Computed values

Crystal, Space group, Case, Functional, Remark, Result
Ta₂N, P3̄m1, "freestanding 1.24-nm-thick (101̄0)-oriented thin film, 14-layer slab, Ta-terminated on both sides, outermost Ta–Ta interlayer spacing 0.89 Å before relaxation, transport along [0001] at 300 K", PBEsol + non-self-consistent spin-orbit coupling on rescaled r2SCAN geometries, not checked against measurements; functionals differ widely on its moments, Sharvin conductance per width GSh/W at a Fermi-level offset of -0.2 eV 8.66 G₀/nm; Sharvin conductance per width GSh/W at a Fermi-level offset of -0.1 eV 9.41 G₀/nm; Sharvin conductance per width GSh/W at a Fermi-level offset of +0.1 eV 10.3 G₀/nm; Sharvin conductance per width GSh/W at a Fermi-level offset of +0.2 eV 9.77 G₀/nm
inward migration of F at Si-terminated C49-TiSi₂(021), -, "axes a < c < b, the most weakly bound atom of an adsorbed layer of 9.8 F atoms/nm² (8 per cell), with the others left on the surface, from its most stable site up to 2.37 Å deep to that 2.37 to 4.73 Å deep", rev-vdW-DF2, "not checked against measurements; the real surface would probably be partly covered by its own adatoms; a host atom moved far off its site; metastable, as a structure with a displaced host atom lies lower; the saddle leads to a state with a displaced host atom; not the effective barrier, as the route passes a lower minimum that would trap the atom", "energy of the saddle point relative to the starting site, without zero-point energy 0.37 eV"
MgZn7Se8, F-43m, "B on Zn's site, an ordered alloy, on the 24g site with 4 Se neighbours at a mean 2.46 Å, with the pure elements as reservoirs", HSE, not checked against measurements, "E_form (EF at midgap) 2.54 eV; favored charge state for the Fermi level at the gap center 1 e; E_f(q = +1, EF = E_VBM) 1.29 eV"
"thermal ALD of Mo on Mo(321) from MoCl5, then Al(CH3)3", -, "doses: 10 Pa for 2 s then 100 Pa for 10 s, with 5 s purges", a mean-field microkinetic model on RPBE//rev-vdW-DF2 (worse than guessing on published processes), "this model missed its lab check; every site acts as a step edge in the model; saturation is unsure, as dense layers rebuild the surface; no growth of Mo, with solid C favoured; that may be false, as this functional puts deposition too far uphill", net Mo GPC at 100 °C 0.00 atoms/nm²; net Mo GPC at 200 °C 0.00 atoms/nm²; net Mo GPC at 300 °C 0.00 atoms/nm²
monoclinic HfO2, P21/c, "Lu on Hf's site next to Sn on Hf's site, in its lowest form at each charge", HSEsol, not checked against measurements, defect relaxation volume for q = 0 6.9 Å3
non-crystalline silicon oxycarbide containing 9 atom % C but no H (simulation cell Si₄₂C₁₀O₆₄), -, "reaction Si-C + HCl → Si-Cl + H-C of one molecule with one Si-C bond, local environment of one typical 1.89 Å bond: 2 O and 2 C around the attacked Si, 4 Si around the leaving C, whose remaining bonds make 82°, 112° and 120° with that bond", r2SCAN+rVV10, the glass is a bond-switching model, zero-point energy correction to the pre-reaction complex energy (relative to the free gas and the empty glass) 0.05 eV; ΔE_ZPE at the TS (vs. free gas + empty glass) -0.02 eV; zero-point contribution to the energy of reaction (referenced to the isolated molecule and pristine glass) 0.16 eV
P63mc phase of GaN incorporating 2.7×10²¹ Ti atoms per cm³ in place of 6.25% of its Ga atoms, -, "periodic neutral dopants, r2SCAN lattice of the undoped material, dopant site symmetry m, SOC not included", TASK on r2SCAN geometries, "not checked against measurements; another form is close in energy, and other methods may prefer it; dopant states pin the Fermi level, so the carrier count is an estimate", "band-center energy of the second-lowest Ti d level in the majority-spin conduction band, referenced to the VBM 4.15 eV; bottom of the second-lowest Ti d level in the conduction band in the majority-spin channel, referenced to the valence band maximum 3.88 eV; upper edge of the second-lowest majority-spin Ti d resonance in the conduction band relative to the VBM 4.32 eV; filling fraction of the second-lowest Ti d level in the conduction band for the majority spin 0.0 %; share on Ti of the second-lowest majority-spin Ti d level in the conduction band 82 %"
a single Mn adatom on Pd(111), -, -, transition-state theory on RPBE with PBEsol's prefactor, "the same calculation in r2SCAN+rVV10 missed its lab check on barriers; the slab's magnetism may be an artefact; only a scale, as the barrier is under 3 kT", per-path rate constant for hopping in the lowest-barrier direction at 250 °C 2.2e+11 s⁻¹; per-path rate constant for hopping in the lowest-barrier direction at 400 °C 3.8e+11 s⁻¹